DFT results

| formula | symmetry | system | theory | remark | calculated maximum gap around the Fermi energy [eV] | calculated gap between the highest occupied and lowest unoccupied levels [eV] |
|---|---|---|---|---|---|---|
| Sr2CoNbO6 | Fm-3m, no. 225 | neutral Nb-on-Co antisite defect (Nb_{Co}), 40 atoms/cell | r²SCAN | doubtful: the cells may be in different spin or electronic states, so their differences needn't come from the stated change | 0.246 | 0.000 |
| Ba4B2N4O | Cmce | - | B3PW91 | - | 4.291 | 4.291 |